* AlYO$_{3}$ (110) in #26, 11.8 Å film: HSEsol electron affinity 1.87 eV
* MgCu2SiSe4 in I-42m, (100) surface, 14.2 Å film: hybrid DFT (HSE06) electron affinity 4.70 eV
* PdLi$_{2}$Br$_{6}$ in #162, free-standing 2D crystal, 4 layers: rVV10 electron affinity 6.06 eV
* CuSiAsS (11$\bar{2}$0) in #160, 7.5 Å film: DFT (LDA) electron affinity 4.90 eV